- cesium silver indium chloride double perovskite in Fm-3m, constrained to the Cs2AgBiCl6 lattice: LDA calculated direct band gap 0.773 eV
- Al2SSe2 in Imm2: rev-vdW-DF2 direction-averaged hole mass mh (harmonic mean) 1.197 m_e, isotropic shear modulus μ (Hill approximation) 21.97 GPa, polycrystalline Young's modulus (Hill) 54.39 GPa, Voigt-Reuss-Hill Poisson ratio ν_VRH 0.238, longitudinal acoustic velocity (polycrystalline average) 4.340 km s⁻¹
- TaNi5 in P-62m: r2SCAN (remark: without LO-TO splitting) highest optical phonon frequency at Γ 296 cm⁻¹
- zinc-blende ZnS in F-43m, -2% uniaxial strain along [001]: PBEsol static dielectric constant ε0 8.9; vs lab value: unstrained ZnS (β, F-43m): static permittivity 8.3
- BaCa in P63/mmc, constrained to the BaSr lattice: HSE06 N(E) within ~0.2 eV of EF 1.333 states/eV per atom, Fermi velocity averaged over the Fermi surface 2.887 10⁵ m/s
- KAlSeS in C2: r2SCAN largest normal-mode wavenumber at the simulation cell's Brillouin-zone center 503.6 cm⁻¹
- Si3GeO8 in P2: HSE06 (remark: doubtful: it includes the strain energy of another functional's geometry) E_mix (ref. GeO2 and SiO2, both Pbcn) 13.78 meV/atom
- GaSF in R3m, at p = 2 GPa: rVV10 calculated Eg 2.81 eV
- GeSSe in P3m1: HSE06+D3(BJ) (remark: doubtful: it includes the strain energy of another functional's geometry) formation energy from the elements -0.27 eV/atom
- Ti2CoAl3 in R-3m, at p = 8 GPa: PBEsol cell volume per atom 13.7 Å3/atom
- spinel nickel germanate, (001) plane strained biaxially by -2%: optB86b-vdW largest local magnetic moment (spin contribution) 1.547 μB; vs lab value: unstrained Ni2GeO4 (cubic, Fd-3m): ordered moment 2.2 μB (for Ni, 4.2 K)
- AcKSe2 in R-3m, (0001) plane strained biaxially by -2%: r2SCAN length of lattice vector a 4.484 Å, cell length c 23.34 Å, density 5.197 g/cm3, average nearest-neighbor distance 3.178 Å, shortest K–neighbor distance in the first coordination shell 3.373 Å, longest center-to-vertex distance in the K coordination polyhedron 3.373 Å
- SrMgAg5 in I-4m2: r2SCAN length of lattice vector a 7.265 Å, cell length c 5.485 Å, density 7.472 g/cm3, average nearest-neighbor distance 2.842 Å, shortest Sr–neighbor distance in the first coordination shell 3.146 Å, longest center-to-vertex distance in the Sr coordination polyhedron 3.389 Å
- LaLuCu2O2Se2 in P4mm, -0.8% axial strain in the [100] direction: r2SCAN (remark: without LO-TO splitting) highest optical phonon frequency at Γ 498 cm⁻¹
- Ca2PtFeN in P4/mmm: PBEsol total magnetic moment per atom 0.20 μB per atom
- HfTiSi in I4/mmm: PBEsol elastic stiffness constant C33 315.5 GPa, elastic stiffness constant C44 97.27 GPa, Voigt-Reuss-Hill Poisson ratio ν_VRH 0.287